First-principles data

According to PBEsol+D3(BJ), zinc-blende gallium mononitride (applied [110]–[001] shear of +4.5%) has a calculated minimum direct band gap of 1.618 eV. Experiment gives unstrained GaN (zincblende, F-43m) a band gap of 3.3 eV (0 K).
According to GGA-PBEsol, AlFeO2Sr6 in Fm-3m ([111] axis strained uniaxially by -1%) has a lattice constant a of 10.14 Å, a D_calc of 4.086 g/cm^3, a mean nearest-neighbour distance of 2.741 Å, a shortest Sr–neighbor distance in the first coordination shell of 2.533 Å, a longest Sr–neighbour distance in the first coordination sphere of 2.535 Å and a mean lateral strain ε_lat of 0.197 %.